Y8AuP3S4 (R-3m); r2SCAN; ratio of the second-largest to the largest principal plasma energy: 0.88; solar absorptivity of a planar surface: 56 %; T_vis (daylight, 10 nm thick film): 60 %; localised surface plasmon Q factor (−ε_1/ε_2) for 633 nm light: 0.00; power reflection coefficient at 633 nm: 27 %; ΔR between polarizations at 633 nm: 2 points
MgIn2 (P4/nmm); r2SCAN+rVV10; ratio of the second-largest to the largest principal plasma energy: 1; solar absorptivity of a planar surface: 10 %; T_vis (daylight, 10 nm thick film): 15 %; localised surface plasmon Q factor (−ε_1/ε_2) for 633 nm light: 2.77; power reflection coefficient at 633 nm: 90 %; ΔR between polarizations at 633 nm: 1 points
Zr₆AlN₄ (Cmcm, no. 63); r2SCAN; ratio of the second-largest to the largest principal plasma energy: 0.67; solar absorptivity of a planar surface: 43 %; T_vis (daylight, 200 nm thick film): 0.00 %; localised surface plasmon Q factor (−ε_1/ε_2) for 555 nm light: 0.04; power reflection coefficient at 555 nm: 48 %; ΔR between polarizations at 555 nm: 5 points
Ir₂RhNi₂ (Cm, no. 8); r2SCAN+rVV10; ratio of the second-largest to the largest principal plasma energy: 0.93; solar absorptivity of a planar surface: 23 %; T_vis (daylight, 10 nm thick film): 9 %; localised surface plasmon Q factor (−ε_1/ε_2) for 633 nm light: 0.73; power reflection coefficient at 633 nm: 78 %; ΔR between polarizations at 633 nm: 2 points
Ta₃Ti₅N₉ (P1, no. 1); r2SCAN; ratio of the second-largest to the largest principal plasma energy: 0.72; solar absorptivity of a planar surface: 34 %; T_vis (daylight, 10 nm thick film): 51 %; localised surface plasmon Q factor (−ε_1/ε_2) for 633 nm light: 1.37; power reflection coefficient at 633 nm: 73 %; ΔR between polarizations at 633 nm: 2 points
CdI2-type iridium ditelluride; r2SCAN; ratio of the second-largest to the largest principal plasma energy: 1; solar absorptivity of a planar surface: 45 %; localised surface plasmon Q factor (−ε_1/ε_2) for 1550 nm light: 0.58; power reflection coefficient at 1550 nm: 72 %; ΔR between polarizations at 1550 nm: 4 points
PtTe (P6₃/mmc, no. 194); r2SCAN+rVV10; ratio of the second-largest to the largest principal plasma energy: 0.75; solar absorptivity of a planar surface: 28 %; T_vis (daylight, 10 nm thick film): 28 %; localised surface plasmon Q factor (−ε_1/ε_2) for 532 nm light: 1.10; power reflection coefficient at 532 nm: 72 %; ΔR between polarizations at 532 nm: 5 points
Ta₃SiN₄ (Pm3̄m, no. 221); r2SCAN; ratio of the second-largest to the largest principal plasma energy: 1; solar absorptivity of a planar surface: 22 %; T_vis (daylight, 10 nm thick film): 24 %; localised surface plasmon Q factor (−ε_1/ε_2) for 633 nm light: 0.93; power reflection coefficient at 633 nm: 73 %; ΔR between polarizations at 633 nm: 0 points
HgMg₂ (I4/mmm, no. 139); r2SCAN; ratio of the second-largest to the largest principal plasma energy: 1; solar absorptivity of a planar surface: 20 %; T_vis (daylight, 10 nm thick film): 13 %; localised surface plasmon Q factor (−ε_1/ε_2) for 633 nm light: 1.12; power reflection coefficient at 633 nm: 82 %; ΔR between polarizations at 633 nm: 2 points
orthorhombic LaTiO3 (Pnma); r2SCAN (remark: only rough, in a semimetal); ratio of the second-largest to the largest principal plasma energy: 0.93
ReV (Pm3̄m, no. 221); r2SCAN; ratio of the second-largest to the largest principal plasma energy: 1; solar absorptivity of a planar surface: 38 %; T_vis (daylight, 10 nm thick film): 16 %; localised surface plasmon Q factor (−ε_1/ε_2) for 633 nm light: 0.00; power reflection coefficient at 633 nm: 53 %; ΔR between polarizations at 633 nm: 0 points
Ca3Sc2S5 (C2/m); r2SCAN; ratio of the second-largest to the largest principal plasma energy: 0.81; T_vis (daylight, 200 nm thick film): 12 %; power reflection coefficient at 555 nm: 7 %